Simulation summary

- Ge–Si–Te–Se glass (12 at.% Ge, 21 at.% Si, 38 at.% Te and 29 at.% Se): r²SCAN+rVV10 (remark: a learned potential made the glass) electronic dielectric constant 7.82, static dielectric constant 11.1
- Si-Al-O-N glass (cation ratio Si:Al = 71:29, N/(N+O) = 0.71): r²SCAN+rVV10 (remark: a learned potential made the glass) electronic dielectric constant 3.66, static dielectric constant 8.21
- hafnium silicon oxide glass (Si/(Hf+Si) = 0.38): r²SCAN+rVV10 (remark: a learned potential made the glass) electronic dielectric constant 3.50, static dielectric constant 14.2
- amorphous Si49Y30Al21 oxynitride with 18% N: r²SCAN+rVV10 (remark: a learned potential made the glass) electronic dielectric constant 3.16, static dielectric constant 10.4